Calculated properties

β-Si3N4(10-10) (NH2: 4.5 nm⁻², NH: 4.5 nm⁻²), band of the antisymmetric C-H stretch of CH3 bonded to N (the 2nd highest in wavenumber of 3 such; 4 modes per cell) at the reacting site after the step N-H* + Hf(NMe2)4 → N-Hf(NMe2)3* + HNMe2, 1.3 nm² cell
functional: DFT (PBEsol)
remark: not checked against measurements; the product may have lower forms; rough, from few k-points
sum of the two in-plane components of the infrared intensity per cell: 160 km/mol

HCl + Ge(OH)(GeH3)2(OGeH3) → GeH3(OH) + GeCl(OH)(GeH3)2 (in water), undissociated molecules at 1 mol/L in pure water, no explicit solvent
functional: DLPNO-CCSD(T)/CBS//B3LYP-D4 plus ωB97M-V/SMD solvation
remark: checked against only a few measurements
free energy of reaction ΔGr (T = 25 °C): -51.7 kJ/mol

a single Sn adatom on Nb(110)
functional: r²SCAN+rVV10
remark: this method missed its lab check on metal adatoms
adsorption energy referenced to the isolated gas-phase atom (negative if bound): -4.212 eV

Si2N2O [Cmc2_1], Al_Si-N_O, charge 0, spin 1, about C1 symmetry, nucleus: N with 2 Si at 1.69 Å and 1 Al at 1.79 Å, 2.89 Å from the atom with the most spin, mean of 2 alike
functional: DD-PBE0 on HSE06 geometries
isotropic ¹⁴N hfcc: 3.33 MHz
nitrogen-14 anisotropic hyperfine parameter (A∥ − a)/2: 1.34 MHz
Voronoi spin population of the atom: 0.044 electrons

interstitial H at the Σ5 (310)[001] symmetric tilt grain boundary in θ-CuAl2, 1.1 solute atoms per nm²
functional: r²SCAN + Landauer transport
remark: this method missed its lab check on pure metals' clean boundaries; may include another fault beside the boundary; the solute hardly binds there; the solute's site lies off the boundary plane; may not be converged
additional specific resistance due to the solute: 0.037 fΩ m²
area-specific resistance: 0.539 fΩ m²
average probability of electron reflection: 33.3 %
G/A (Landauer): 0.6178 ×10¹⁵ S/m²

AlAs [F-43m], beryllium on the aluminum sublattice at the Al-core 30° Shockley partial dislocation, Burgers vector 1/6⟨112⟩, line along ⟨110⟩, glide plane (111), core structure: glide set, with its core atoms paired along the line, one defect per 16.1 Å of line
functional: HSE06 on r²SCAN geometries
remark: not checked against measurements; includes the potential of a charged line, which depends on the cell
ε(+1/-1) − E_VBM,bulk at the core: 1.48 eV

HfO2 (polar orthorhombic Pca2₁) doped with La on 6.25% of the cation sublattice and charge-balanced by vacancies on 1.56% of O sites, (001) film at -2% biaxial strain, one quasi-random Hf30La2O63 cell, uniform polarization reversal through the tetragonal structure
functional: r2SCAN meta-GGA
remark: not checked against measurements; the tetragonal structure is distorted
activation barrier for ferroelectric switching: 77.1 meV per formula unit
reaction energy of polarization switching, E_final − E_initial, without dopant rearrangement: 51.8 meV per formula unit
c-axis spontaneous polarization, half the polarization change on switching: 51.5 μC cm⁻²

cyclo[CCCHCHCH] adsorbed on Co/Si-terminated CoSi2(110)
functional: RPBE//rev-vdW-DF2
remark: the same calculation in rev-vdW-DF2 missed its lab check; the surface itself rearranges
ΔE_form (ref. CH4(g) and H2(g)): 6.99 eV

surface step Ni(CH3N(CH3)CH2CHN(CH3)CH3)Cl2* → NiCl2* + CH3N(CH3)CH2CHN(CH3)CH3* on the Ni(111) surface
functional: harmonic transition-state theory on RPBE//rev-vdW-DF2
remark: the barrier may be far too high, as the path may not begin at the reactant's lowest pose
log10 of the forward rate coefficient in s⁻¹ at 200 °C: 2.2
log10 of the forward rate coefficient in s⁻¹ at 300 °C: 4.1
log10 of the forward rate coefficient in s⁻¹ at 400 °C: 5.4
log10(k_rev/s⁻¹) at 300 °C, per site at unit coverages: 5.0

solid C4H14B2Cl6N2Si2 (SMILES C[Si](C)(Cl)[NH+]1[B-](Cl)(Cl)[NH+]([Si](C)(C)Cl)[B-]1(Cl)Cl), molecular crystal, space group Pbca, 4 formula units per primitive cell
functional: rev-vdW-DF2
remark: this method missed its lab check on differences between like compounds; melting and decomposition are ignored; this functional's sublimation energies depend on the pseudopotentials
log10 of the vapor pressure in Pa at 25 °C: -3.9
log10 of the vapor pressure in Pa at 100 °C: 0.3
log10 of the vapor pressure in Pa at 150 °C: 2.2
log10 of the vapor pressure in Pa at 200 °C: 3.8
temperature giving 1 Torr saturation vapor pressure over the solid: 420 K

clean aluminum (111) surface, reaction MoOCl4 → MoOCl3* + Cl* (dissociative adsorption), 1.10 nm² cell
functional: transition-state theory on r²SCAN+rVV10
remark: this method missed its lab check on barriers; a lower path may exist; a structure isn't fully relaxed; the saddle may be that of another motion
log10 k (s⁻¹) for barrier crossing from the adsorbed state, 100 °C: 11.8
log10 k (s⁻¹) for barrier crossing from the adsorbed state, 200 °C: 11.9
log10 k (s⁻¹) for barrier crossing from the adsorbed state, 300 °C: 12.0
log10 k (s⁻¹) for barrier crossing from the adsorbed state, 400 °C: 12.1

aqueous-phase scission of the molybdenum–oxygen bond in MoO2(OH)-OMoO2OH (a molecular model for MoO3) by HF, 6 further explicit waters, etchant at 1 mol/L, a path on which the metal first binds the new group
functional: ωB97M-V/SMD//B3LYP-D4
remark: this method missed its lab check; includes the metal's uptake of water; the metal may hold too few waters; forms with a further bridge, which can be much lower, were left out
reactant complex (RC) electronic energy relative to infinitely separated reactants: -83.9 kJ/mol
ΔE_elec of TS1 (Mo–F formation, H transfer) vs. separated reactants: -75.6 kJ/mol
electronic energy of the first intermediate (bond intact, new non-water ligand on the metal) relative to the separated reactants: -118.0 kJ/mol
electronic energy of the hydrogen-transfer transition state (TS2) referenced to the infinitely separated reactants: -86.5 kJ/mol
ΔEel of INT2 vs. separated reactants (scissile bond intact, new non-aqua ligand on the metal): -102.6 kJ/mol
electronic energy ΔE of the third TS (rupture of the Mo–O bond) measured from the isolated reactants: -61.9 kJ/mol

wurtzite AlN [P63mc], B on Al's site next to Li on Al's site, charge -1, spin 1/2, about C1 symmetry, nucleus: N with 4 Al at 1.88 to 1.90 Å, 2.93 Å from the atom with the most spin
functional: HSE06 hybrid DFT
isotropic ¹⁴N hfcc: 1.90 MHz
nitrogen-14 anisotropic hyperfine parameter (A∥ − a)/2: 1.43 MHz
e²Qq/h (¹⁴N): -0.11 MHz
EFG asymmetry parameter η: 0.79
Voronoi spin population of the atom: 0.023 electrons
s-orbital spin population in the atom's PAW sphere: 0.001 electrons

Pt(111)/w-Al0.67Sc0.33N(0001)/Pt(111) capacitor in short circuit, 8 cation planes thick, ordered alloy with zigzag chains of the rarer cation, fcc Pt strained to fit the film, single domain, with 1/3 O added for each outermost cation at its top interface, polarized toward the top interface
functional: PBEsol on r²SCAN+rVV10 geometries
remark: not checked against measurements; an interface reacted
Δ(E_CBM − EF) at the top interface relative to the stoichiometric termination: -1.17 eV

amorphous phase of Ti60Si15O25, melt-quenched
functional: DFT (PBEsol)
remark: a learned potential made the glass
min. Si–Si NN distance: 2.33 Å
minimum Si–O interatomic distance: 2.66 Å
minimum Si–Ti interatomic distance: 2.40 Å
min. O–O NN distance: 2.35 Å
minimum O–Ti interatomic distance: 1.87 Å
min. Ti–Ti NN distance: 2.50 Å

hydroxylated monoclinic HfO2(-111), with 2.3 terminal OH and 2.3 bridging OH per nm², surface O atom (bonded to 2 Hf, and to C of the adsorbate; 0.9 Å below the adsorbate-free surface's top heavy atom) beside intact adsorbed CH2, coverage 0.76 per nm²
functional: r²SCAN on r²SCAN+rVV10 geometries
remark: at best metastable, as a reacted form is lower; a bond of the surface opens
ground-state q_Bader(O): -1.24 e
final-state partial charge on O from Bader analysis, including the charge of the core hole: -0.75 e

Ge atom dissolved interstitially in amorphous La2O3, charge +2, mean over cells
functional: DD-PBE0 on r²SCAN geometries
remark: not checked against measurements; a learned potential made the glass; a saddle is unconfirmed; a lower path may be missing; the glass settles at the lowest site, which raises the barrier
migration barrier over 10 Å from the lowest-energy site: 6.27 eV

low-density amorphous InGaZnO4 (5.24 g/cm³), O atom (bonded to 2 Ga and 1 Zn; 2.98 Å from the defect) at an O vacancy with one H 2.8 Å away (charge -1; as H on metal; the missing O was bonded to 2 Ga and 2 Zn; the metals nearest to the vacant site are Ga at 1.5 Å, Ga at 1.6 Å, Zn at 2.5 Å, Zn at 2.8 Å and Ga at 3.6 Å)
functional: r2SCAN meta-GGA
remark: such values missed their lab check; a learned potential made the glass; metals trap two of the electrons, and in HSE06 such forms are almost never as stable as charge +1
¹⁷O quadrupole coupling C_Q (eQV_zz/h): 5.35 MHz
EFG asymmetry parameter η: 0.57

gaseous ScS, name: scandium monosulfide
functional: binary-encounter-Bethe (BEB) theory on G0W0 levels//ωB97X-D3(BJ)
remark: not checked against measurements
ionization rate constant Kiz for Maxwellian electrons at Te = 2 eV: 1.5e-15 m³/s
ionization rate constant Kiz for Maxwellian electrons at Te = 3 eV: 7.6e-15 m³/s
ionization rate constant Kiz for Maxwellian electrons at Te = 5 eV: 3.1e-14 m³/s
ionization rate constant Kiz for Maxwellian electrons at Te = 10 eV: 1.1e-13 m³/s

a-InGaZnO (In:Ga:Zn = 2:1:1), O atom (bonded to 3 In and 1 Ga; 2.48 Å from the defect) at interstitial H (charge -1; as H on metal; nearest metals In at 1.8 Å, Ga at 1.9 Å, Ga at 2.7 Å, Ga at 3.2 Å and In at 3.2 Å)
functional: r2SCAN meta-GGA
remark: not checked against measurements; a learned potential made the glass; the structure isn't a minimum in HSE06; usually not the lowest form at this charge; includes a lasting rearrangement of the glass; without the cell's charged background, about 0.2 eV higher per unit of positive charge; with the core hole its sign may differ
initial-state O 1s binding energy relative to the average for oxygen in the defect-free film: 0.05 eV
ΔEB(O 1s, initial state) with respect to the same site in the defect-free cell: -0.23 eV

amorphous Ga-Zn oxide (Ga:Zn = 5:1), O atom (bonded to 3 Ga; 2.94 Å from the defect) at an O vacancy (charge 0; the missing O was bonded to 2 Ga and 1 Zn; nearest metals Ga at 1.4 Å, Ga at 1.6 Å, Zn at 2.3 Å, Ga at 2.8 Å and Ga at 3.2 Å)
functional: HSE06 on r²SCAN geometries
remark: such values missed their lab check; a learned potential made the glass
¹⁷O quadrupole coupling C_Q (eQV_zz/h): 6.08 MHz

amorphous In-Ga-O with In:Ga = 2:1, In atom (bonded to 5 O; 3.38 Å from the defect) at interstitial H (charge +1; as a hydroxyl; nearest metals Ga at 2.5 Å, In at 2.7 Å, In at 2.8 Å, Ga at 3.1 Å and In at 3.1 Å)
functional: r2SCAN meta-GGA
remark: such values missed their lab check, which had only other elements; a learned potential made the glass; includes a lasting rearrangement of the glass
indium-115 quadrupolar coupling C_Q: 79 MHz
EFG asymmetry parameter η: 0.85

hexagonal La2O3 [P-3m1], C on O's site, net spin 1 μB at charge -1 and 0 μB at charge -2
functional: HISS + one-dimensional multiphonon theory with HSE06 coupling
remark: other routes probably dominate; depends on where the coupling is taken; such values missed their lab check badly, and real capture can be far faster
direct multiphonon-emission cross section for conduction-band electron capture at room temperature, q = -1: 7.3e-22 cm²

reaction of PtHCl(CO)2 with H2 to form PtH2(CO)2 and HCl in the gas phase
functional: PBE0-D3(BJ)//ωB97X-D3(BJ)
remark: the same calculation in ωB97M-V missed its lab check on activation energies
ΔH‡ (298 K, singlet path, vs. separated reactants): 113.9 kJ/mol

3C-SiC, Ni_Si, 3C polytype, charge +1, spin 1/2, about C3v symmetry, nucleus: C with 3 Si at 1.89 to 1.91 Å and 1 Ni at 1.93 Å, 1.93 Å from the atom with the most spin, mean of 3 alike
functional: PBEsol on HSE06 geometries
isotropic ¹³C hyperfine coupling constant: 3.51 MHz
dipolar part of the ¹³C hyperfine interaction, (A∥ − A_iso)/2: -2.53 MHz
Voronoi spin population of the atom: 0.042 electrons

amorphous In-Ga-Zn oxide (In:Ga:Zn = 2:1:2), O atom (bonded to 1 In, 1 Ga and 1 Zn at 1.86 to 2.14 Å), defect-free, quenched sample 5
functional: HSE06 on r²SCAN geometries
remark: such values missed their lab check; a learned potential made the glass
¹⁷O quadrupole coupling C_Q (eQV_zz/h): 5.43 MHz

GaP (space group F-43m) doped with 7.7×10²⁰ cm⁻³ C occupying 3.12% of the Ga sublattice, periodic array of neutral dopants, at the undoped r2SCAN lattice, no spin-orbit coupling
functional: TASK on r²SCAN geometries
remark: not checked against measurements
M_tot per dopant: 0.49 μ_B
atom-resolved magnetic moment M(C): 0.08 μ_B
local magnetic moment on the neighbors of C: 0.11 μ_B

the aqueous cleavage of the Si-N bond of Si(NHSiH3)2(NH2)-NHSiH3 (a cluster model of silicon nitride) by H3PO4 with H3O⁺, 3 further explicit waters, etchant at 1 mol/L, its parts already together, associative path
functional: B3LYP-D4/C-PCM
remark: this method missed its lab check; ωB97M-V's Si-N barriers are far below those from measured etch rates
free-energy increase ΔG at 25 °C between the two states identified by ωB97M-V as setting the barrier: 50.9 kJ/mol

gas-phase dissociative ionization e⁻ + Co(EtCp)(OH) → Co(EtCp)⁺ + OH + 2 e⁻
functional: r²SCAN-D4//ωB97X-D3(BJ)
remark: not checked against measurements
thermochemical threshold at 0 K: 10.72 eV

the reaction Al(Me-amd)(C2H5)2* → Al(Me-amd)(C2H5)* + C2H5* on Al-terminated NiAl(100), Me-amd: N,N'-dimethylacetamidinate
functional: harmonic transition-state theory on rev-vdW-DF2
remark: this method missed its lab check on barriers; a bond is so stretched that an adsorbate may be little more than its pieces
log10 of the forward rate coefficient in s⁻¹ at 200 °C: 7.5
log10 of the forward rate coefficient in s⁻¹ at 300 °C: 8.5
log10 of the forward rate coefficient in s⁻¹ at 400 °C: 9.1

pristine Co(0001) slab, band of the symmetric Co-Cl stretch of Cl bonded to three Co (mixed with the motion of the slab's own bonds; Mo-Cl stretch of Cl bonded to two Co and Mo; one mode per cell) at the reacting site after the step MoCl5 → MoCl4* + Cl*, 0.8 nm² cell
functional: r²SCAN+rVV10
remark: such values missed their lab check in r2SCAN+rVV10; the product may have lower forms
harmonic frequency ω: 318 cm⁻¹

clean m-ZrO2(-111), C atom (bonded to 2 F and C) of intact adsorbed hexafluorobutadiene, coverage 0.75 per nm²
functional: PBEsol ΔSCF on r²SCAN+rVV10 geometries
remark: not checked against measurements; at best metastable, as a reacted form is lower
BE(C 1s) − BE(C 1s, C bonded to 2 F and C in C4F6 gas): -1.52 eV